Calculated properties

Task: estimate the r²SCAN+SOC result for Re5Ag3 [Cmm2, #35] (remark: doubtful: it includes the strain energy of another functional's geometry).
Answer: formation energy 0.5 eV/atom